formula, space group, case, method, remark, result
interstitially incorporated Ir in amorphous Al2O3, -, "for q = +2, averaged over cells with only the lowest-energy site of each counted", DFT (r2SCAN), a learned potential made the glass, Bader partial charge of iridium 0.84 e; total spin moment M_tot 1 Bohr magnetons
vacant O site near the boundary between non-crystalline Al2O3 and non-crystalline SiO2, -, "site in the amorphous Al2O3 film, 1.2 Å off interface 2, CN = 2 (Al)", hybrid DFT (HSE06), one site in one model; includes a wider rearrangement of the stack; not converged with the cell's size; a lower structure may be missing; this method missed its lab check, "effective electron correlation energy, U_eff, of the defect in charge state +1 -0.80 eV"
gas-phase reaction HCl + cyclo[NHSiH2NHSiH2] → NH2SiH2NHSiH2Cl, -, second reactant: a molecular model of a silazane ring of two Si; surface modeled: silicon nitride, transition-state theory with Eckart tunneling on PW6B95-D3(BJ)//ωB97X-D3(BJ), not checked against measurements; a structure keeps a stray imaginary mode, log₁₀[k∞(100 °C)/(cm³ molec⁻¹ s⁻¹)] -16.5; log₁₀[k∞(200 °C)/(cm³ molec⁻¹ s⁻¹)] -15.9; log₁₀[k∞(300 °C)/(cm³ molec⁻¹ s⁻¹)] -15.4; log₁₀[k∞(400 °C)/(cm³ molec⁻¹ s⁻¹)] -15.1
gaseous ZnEt2(OH2)⁺, -, "doublet, cation of: aquadiethylzinc", ωB97X-D3(BJ), -, minimum center–ligand bond length r(Zn–C) 1.987 angstrom; longest Zn(center)–C(ligand) distance 2.152 angstrom; zinc–oxygen distance 2.079 angstrom; angle between two Zn–C bonds 126 deg; θ_min(C–Zn–O) 103 deg; largest ∠C–Zn–O 131 deg
amorphous In-Ga oxide (In:Ga = 3:1), -, "O atom (neighbours In at 2.09 Å (which has 5 O), In at 2.11 Å (6 O), In at 2.20 Å (6 O); 2.98 Å from the defect) at an O vacancy holding one H (charge -1; as H on metal; the missing O was bonded to 3 In and 1 Ga; nearest metals In at 2.1 Å, Ga at 2.2 Å, In at 2.5 Å, In at 2.7 Å and In at 3.7 Å)", HSE06 ΔSCF on r2SCAN geometries, "not checked against measurements; a learned potential made the glass; it may ionize in a larger cell; metals trap two of the electrons, and in HSE06 such forms are almost never as stable as charge +1; without the cell's charged background, about 0.2 eV higher per unit of positive charge", O 1s XPS binding energy shift vs. the mean over O atoms in the defect-free film -0.93 eV
rhombohedral BTO, -, substitutional Cr on the Ba site (Cr_Ba), hybrid DFT (HSE06), -, "shortest Cr–O bond length, q = +4 1.52 angstrom; magnitude of the Cr displacement from its lattice site for defect charge +4 1.26 angstrom; shortest Cr–O bond length, q = +3 1.52 angstrom; magnitude of the Cr displacement from its lattice site for defect charge +3 1.21 angstrom; shortest Cr–O bond length, q = +1 1.84 angstrom; magnitude of the Cr displacement from its lattice site for defect charge +1 1.02 angstrom"
Si2ON2, Cmc21, interstitial Al, hybrid DFT (HSE06), the guest may have taken a host atom's site, "shortest Al–O bond length, q = 0 1.72 angstrom; shortest Al–O bond length, q = -1 1.73 angstrom"
"vacancy-compensated layered hexagonal GaN (buckling fixed at zero, 18.8 cation% Zn, 6.25% of N sites vacant)", -, "zero pressure, one Ga39Zn9N45 SQS", DFT-LDA, not checked against measurements, lattice constant a 3.324 angstrom; c 4.572 angstrom
amorphous InGaZnO4 surface with OH at an areal density of 6.9 nm⁻², -, "Sn atom (in C8H25N4Sn; bonded to 4 N, and to O of the surface) of reacted Sn(NMe2)4 (turned into C8H25N4Sn (with H from the slab, on Ga and O)), adsorbed at an areal density of 0.86/nm²", r2SCAN ΔSCF on r2SCAN+rVV10 geometries, "its lab check passed, but had no case like this; one small patch, and a learned potential made the glass; the surface is metastable, as it has a lower form; its calibration, in a metal, may not carry over; other products may be lower", "Sn 3d5/2 binding energy (referenced to the vacuum level of the adsorbate-free surface, calibrated to one measured line) 491.93 eV"
amorphous In-Ga-Zn oxide (In:Ga:Zn = 1:1:4), -, "O atom (bonded to 4 Zn; to 3 Zn without the defect; 2.50 Å from the defect) at interstitial H (charge -1; as H on metal; nearest metals Zn at 1.7 Å, In at 1.9 Å, Zn at 2.5 Å, In at 2.9 Å and Zn at 3.2 Å)", DFT (r2SCAN), "not checked against measurements; a learned potential made the glass; usually not the lowest form at this charge; without the cell's charged background, about 0.2 eV higher per unit of positive charge; with the core hole its sign may differ", "O 1s binding energy shift in the initial-state approximation, relative to the O mean in the pristine film -0.06 eV; ΔEB(O 1s, initial state) with respect to the same site in the defect-free cell 0.23 eV"
wurtzite gallium nitride, -, "substitutional Zr on the Ga site (Zr_Ga), in the q = +1 charge state", DFT (PBEsol), "from a small supercell, whose images affect the defect strongly", smallest eigenvalue of the on-site force-constant matrix of Zr 23.5 eV/Å²; intermediate principal on-site spring constant k_mid of zirconium 27.6 eV/Å²; on-site force constant of Zr along the stiffest direction 27.6 eV/Å²
fluorinated (-111) facet of m-HfO2 carrying 18.3 F per nm², -, "one impact of a neutral 15 eV Ar atom, incident along the normal, on a line that passes 1.14 Å from F 1.0 Å above the top and 1.30 Å from Hf 0.5 Å below the top, slab at 0 K", DFT (r2SCAN), "not checked against measurements; one trajectory, not a mean; too near zero to tell its sign", E_final − E_initial (relaxed slab + outgoing species at rest vs. untouched slab + free projectile) -0.02 eV
an adlayer of atomic B on Ni(111), -, 0.85 nm² cell, r2SCAN+rVV10//rev-vdW-DF2, not checked against measurements; the surface itself rearranges, "average formation energy per adsorbate at a coverage of 7.1 nm⁻², relative to gas-phase BH3 and H2 -1.24 eV"
amorphous Si3N4 with 4.3 NH2 and 4.3 NH per nm², -, "Mo(CO)6 adsorbed on a full inhibitor layer of acetylacetone (enol) (bound by Hacac + NH2* → C5H7O2* + NH3; 3.4 per nm²), less one molecule per cell,, 1.16 nm² cell", transition-state theory on HSE06-D3(BJ)//r2SCAN+rVV10, not checked against measurements; one patch of a glass that a learned potential made; the slab has a lower form; with estimated vibrations, Arrhenius activation energy for molecular desorption (250 °C) 0.50 eV; log10 of the rate constant for non-dissociative desorption in s⁻¹ at 150 °C 10.4; log10 of the rate constant for non-dissociative desorption in s⁻¹ at 250 °C 11.6; log10 of the rate constant for non-dissociative desorption in s⁻¹ at 350 °C 12.3
C2H5(ads) → CH3(ads) + CH2(ads) on Mo(111), -, -, harmonic transition-state theory on rev-vdW-DF2, this method missed its lab check on barriers, "log10(k1/s⁻¹), forward step, T = 200 °C 2.3; log10(k1/s⁻¹), forward step, T = 300 °C 4.2; log10(k1/s⁻¹), forward step, T = 400 °C 5.6; base-10 logarithm of the per-site reverse rate constant in s⁻¹ at 300 °C and unit coverages 2.2"
α-cristobalite SiO2(101) with 4.9 F per nm², -, "etch step (*O)3SiF + HF(g) + H2O(g) → (*O)2SiF2 + *OH + H2O(g) (HF breaking the Si-O back bond, with H2O as the proton's relay), 1.63 nm² cell", RPBE//r2SCAN+rVV10, r2SCAN+rVV10 missed its lab check on barriers; a lower path may exist, Ea (from the adsorbed state) 1.22 eV; saddle-point energy relative to the separated-reactant asymptote 0.91 eV; transition-state energy relative to the adsorbed products 0.50 eV
amorphous oxide with a metal composition of In:Ga:Zn = 2:1:1, -, "In atom (bonded to 5 O; 2.03 Å from the defect) at an O vacancy (charge +2; the missing O was bonded to 1 In, 1 Ga and 2 Zn; nearest metals Zn at 1.9 Å, Ga at 2.0 Å, In at 2.0 Å, Zn at 2.7 Å and Zn at 3.7 Å)", LAK on r2SCAN geometries, "such values missed their lab check, which had only other elements; a learned potential made the glass; includes a lasting rearrangement of the glass", ¹¹⁵In quadrupolar coupling constant C_Q 221 MHz
gas-phase dissociation SnMe(NMe2)⁻ → SnMe⁻ + NMe2, -, -, ωB97M-V//ωB97X-D3(BJ), not checked against measurements, fragmentation energy at 0 K 2.29 eV
"monoclinic HfO2(010) slab contacted on both sides by TiN(001), with a surplus of 3.7 O atoms nm⁻²", -, added Nb atom (bonded to 6 O at 1.80 to 2.21 Å; 2.9 Å into the monoclinic HfO2(010) from the electrode's outer plane) at Nb on Hf's site (2.9 Å into the monoclinic HfO2(010) from the electrode's outer plane) in a stack, r2SCAN ΔSCF, "atoms' shifts narrowly missed their lab check; one small model of the interface; a final state screened by an electron from the metal, up to 1 eV under the poorly screened one; the oxide's binding energies are probably too high", "Nb 3d core-level shift relative to the free NbF5 molecule (solid BE from EF, molecular BE from E_vac) -11.22 eV"
bare Ru(0001) versus amorphous SiO2 with 4.1 OH per nm², -, "initial uptake of (2,4-dimethylpentadienyl)(ethylcyclopentadienyl)ruthenium after the inhibitor acetylacetone (enol) (100 Pa; a full layer wherever it stays), precursor at 10 Pa", transition-state theory on optB88-vdW//r2SCAN+rVV10 (no better than guessing on published processes), "r2SCAN+rVV10 missed its lab check on sticking probabilities; first steps on ideal surfaces, not a film's selectivity; one patch of a glass that a learned potential made; the limits are for a further step that takes 1 s or no time; the slab has a lower form; this approach missed its lab check on selectivity; uptake on Ru(0001) may be too high; uptake on SiO2 is rough", "lower bound on log10 of the ratio of uptake rates, Ru(0001) to SiO2, at 150 °C -9.7; upper limit of log10 of the uptake rate on Ru(0001) over that on SiO2 at 150 °C -5.4"
pristine W(110) surface, -, "reaction BCl3 → BCl2* + Cl* (dissociative adsorption), lateral cell area of 1.13 nm²", rev-vdW-DF2//r2SCAN+rVV10, r2SCAN+rVV10 missed its lab check on barriers, Ea from the adsorbed state 0.12 eV; ΔETS with reactants at infinite separation as reference -1.95 eV; activation energy for the back reaction 0.91 eV
W in place of one Si atom 0.5 Å below the Si-terminated tetragonal WSi2(112) surface, -, -, RPBE on rescaled rev-vdW-DF2 geometries, the same calculation in rev-vdW-DF2 missed its lab check on pure metals, "substitutional formation energy E_form (W supplied by solid tungsten, Si removed to solid silicon) 1.98 eV; energy change on moving the impurity to this site from an equivalent site 4.4 Å below the surface -0.28 eV"
cubic scandia, -, "Sc vacancy (V_Sc), lowest-energy configuration for each charge state", DFT (r2SCAN), the supercell may bias an open shell's anisotropy; not checked against measurements, "lower bound over defect orientations of the formation energy change per unit tensile biaxial strain in the (001) plane, defect charge 0 -88 meV/%; (dE_f/dε_∥)_max over orientations, (001) biaxial strain, tension positive, q = 0 9 meV/%; strain derivative of the defect formation energy for uniaxial stress along [110] (tensile strain positive), charge state 0, minimum over defect orientations -78 meV/%; highest slope of formation energy vs. tensile strain among defect orientations, uniaxial stress along [110], charge 0 84 meV/%"
2H-aluminum nitride, -, "interstitial N (N_i), -2 charge state, S = 1/2, symmetry close to Cs", r2SCAN on HSE06 geometries, this charge is never the stable one, spin population summed over all Al atoms 0.07 electrons; spin population summed over all N atoms 0.93 electrons